{"compound": "LiCa2Si", "space_group": "P63/mmc", "method": "r²SCAN", "V/N [A^3/atom]": 24}
{"compound": "KBi2CuS4", "space_group": "Cmc21", "method": "HSE06", "theoretical minimum vertical gap between the valence and conduction bands [eV]": 1.43}
{"compound": "NaNO2", "space_group": "Imm2, #44", "method": "G0W0 from r2SCAN (without spin-orbit coupling, for such light atoms)", "theoretical minimum direct band gap (G0W0+SOC) [eV]": 7.28, "theoretical offset of the smallest direct gap above the band gap in G0W0 with SOC [eV]": 0.19}
{"compound": "Ba2InO2N", "space_group": "Cmc21", "system": "compare: mixture", "method": "PBEsol", "V_0 (PBEsol) [A^3/atom]": 18.20, "energy of formation ΔE_f (GGA-PBEsol) [eV per atom]": -1.651}
{"compound": "LiBeN", "space_group": "P21/c", "method": "HSE06", "theoretical energy band gap [eV]": 4.0}
{"compound": "CrVO(PO4)", "space_group": "C2/c", "method": "PBE", "ρ_calc [g cm⁻³]": 3.97, "cohesive energy per atom [eV per atom]": 5.63}
{"compound": "ThZr2O6", "space_group": "C2/c, #15", "method": "DD-r2SCANH with spin-orbit coupling", "theoretical energy band gap [eV]": 6.6}
{"compound": "KScIr2O6", "space_group": "C2/m", "method": "r²SCAN", "ρ_calc [g cm⁻³]": 6.15, "formation energy ΔE_cp relative to the most competing phases [meV/atom]": 95, "cohesive energy per atom [eV per atom]": 5.31}
{"compound": "Zr5Sn2Sb2", "space_group": "Cmcm, #63", "method": "r²SCAN", "V/N [A^3/atom]": 22}
{"compound": "CsBaCrF6", "space_group": "P3m1, #156", "method": "r2SCAN+U", "ρ_calc [g cm⁻³]": 5.14, "formation energy ΔE_cp relative to the most competing phases [meV/atom]": 22}
{"compound": "Ca3N2", "space_group": "R-3c", "method": "r2SCAN+rVV10", "V/N [A^3/atom]": 18}
{"compound": "Eu2HfZrO6", "space_group": "I4/m, #87", "method": "PBE", "heat of formation [eV per atom]": -3.3}